{"compound": "cubic titanium(IV) carbide", "space_group": "Fm-3m, no. 225", "system": "Li impurity, rich limits set by the pure elements or spontaneous vacancies, ignoring other compounds", "method": "DFT-r2SCAN", "remark": "this method missed its lab check; this route is in doubt", "Ti-rich equilibrium activation enthalpy of diffusion via V_Ti, with its most stable site as the zero of energy [eV]": 9.51, "Q (V_Ti mechanism, equilibrium, C-rich, from the most stable site) [eV]": 7.90}
{"compound": "hexagonal titanium diboride", "space_group": "P6/mmm, no. 191", "system": "Mn impurity, rich limits set by the pure elements or spontaneous vacancies, ignoring other compounds", "method": "optB86b-vdW on r²SCAN geometries", "remark": "the same calculation in r2SCAN missed its lab check; may not be converged with the cell's size; this route is in doubt", "Ti-rich equilibrium activation enthalpy of diffusion via V_Ti, with its most stable site as the zero of energy [eV]": 10.45, "Q (V_Ti mechanism, equilibrium, B-rich, from the most stable site) [eV]": 7.16}